Calculations on Ag2CdSnSeS3 (space group No. 8) with r²SCAN+rVV10 yield a Pugh ratio (K/G) of 4.51, a longitudinal sound velocity of 3.79 km s⁻¹, a transverse speed of sound of 1.57 km s⁻¹, a vm of 1.78 km s⁻¹, a Debye temperature θD of 181 K and an amorphous limit of the lattice thermal conductivity of 0.45 W/m-K.
With DFT-r2SCAN, we obtain for Pd8InSi2 (space group No. 12) a real dielectric function ε1(633 nm) of -7.6 and an imaginary part of the dielectric constant at a wavelength of 633 nm of 15.
With DFT-r2SCAN, we obtain for AgAuZn (space group No. 44) a per-atom electron population of the occupied Ag(4d) states of 9.9, an Ag 4d-band center vs. EF (occupied states) of -5.05 eV, a per-atom electron population of the occupied Au(5d) states of 9.8, an Au 5d-band center vs. EF (occupied states) of -4.79 eV, a per-atom electron population of the occupied Zn(3d) states of 10 and a Zn 3d-band center vs. EF (occupied states) of -7.82 eV.
With DFT-r2SCAN, we obtain for Cu3(OH)2F4 (space group No. 14) a C46 of 0.0 GPa.